reaction Ru(tmm)(CO)3* → Ru(CO)3* + tmm* on Ru(0001) precovered with 10.1 O per nm², 1.59 nm² cell, tmm: trimethylenemethane by r2SCAN+rVV10//rev-vdW-DF2 (remark: the same calculation in rev-vdW-DF2 missed its lab check on clean surfaces' barriers; the barrier may be far too high, as the path may not begin at the reactant's lowest pose; DFT didn't follow the whole path; the clean surface's value is doubtful; it binds differently on the clean surface) -> energy of the transition state less that on the clean surface, both relative to the gas 3.54 eV